Calculated properties

According to HSE06 hybrid DFT, GaInLu2N5Sc (Imm2, orthorhombic) has a mean atomic volume of 12.1 Å3/atom.

At the r2SCAN+SOC level, ordered CuGaSe0.5Te1.5 (C2, monoclinic) (-2.4% biaxial strain in the (001) plane) shows a mean atomic volume of 25.2 Å3/atom.

At the LAK level, TiPt2Ag (I4/mmm) shows a mean atomic volume of 16.2 Å3/atom.

According to HISS, NaAgHgSiTe4 (I-4) has a mean atomic volume of 33.0 Å3/atom.